formula; space group; case; functional; net spin on the atom (in its Voronoi cell) [electrons]
diamond cubic Si; Fd-3m; vacancy of Si next to interstitial H, charge 0, spin 1/2, about Cs symmetry, nucleus: Si with 3 Si at 2.35 to 2.49 Å, 3.72 Å from the atom with the most spin, mean of 2 alike; PBEsol on HSE06 geometries; 0.027